Calculated properties

1. Cu6 Na1 Rb1 S4 [#2], gap: HSE06, wavelength: 589, thickness: 500: r²SCAN with independent particles and HSE06's gap, where absorption reaches 1 per μm threshold energy hν for an absorption coefficient of 1 per micron 1.57 eV
2. Na3LuSnO5 [C2/m], gap: HSE06, wavelength: 589, thickness: 500: r²SCAN with independent particles and HSE06's gap, where absorption reaches 1 per μm (remark: by direct transitions alone, 0.14 eV above the indirect gap) threshold energy hν for an absorption coefficient of 1 per micron 4.61 eV
3. Ba2SbCl [Pnma], gap: HSE06, wavelength: 589, thickness: 500: r²SCAN+rVV10 with independent particles and HSE06's gap, where absorption reaches 1 per μm threshold energy hν for an absorption coefficient of 1 per micron 1.17 eV
4. Al1 Cs2 H6 In1 [#12], gap: HSE06, wavelength: 589, thickness: 500: r²SCAN with independent particles and HSE06's gap, where absorption reaches 1 per μm threshold energy hν for an absorption coefficient of 1 per micron 1.48 eV
5. Cs1 Hf2 Lu1 O6 [#71], gap: HSE06, wavelength: 589, thickness: 500: r²SCAN+rVV10 with independent particles and HSE06's gap, where absorption reaches 1 per μm (remark: by direct transitions alone, 0.27 eV above the indirect gap) threshold energy hν for an absorption coefficient of 1 per micron 6.36 eV
6. As2 F7 Na1 [#44], gap: HSE06, wavelength: 589, thickness: 500: r²SCAN+rVV10 with independent particles and HSE06's gap, where absorption reaches 1 per μm (remark: by direct transitions alone, 0.44 eV above the indirect gap) threshold energy hν for an absorption coefficient of 1 per micron 6.84 eV
7. Cu1 Hf1 K1 S3 [#63], gap: HSE06, wavelength: 589, thickness: 500: r²SCAN with independent particles and HSE06's gap, where absorption reaches 1 per μm (remark: by direct transitions alone, 0.07 eV above the indirect gap) threshold energy hν for an absorption coefficient of 1 per micron 1.71 eV
8. NbSiCl8 [C2/m], gap: HSE06, wavelength: 589, thickness: 500: r²SCAN+rVV10 with independent particles and HSE06's gap, where absorption reaches 1 per μm threshold energy hν for an absorption coefficient of 1 per micron 3.43 eV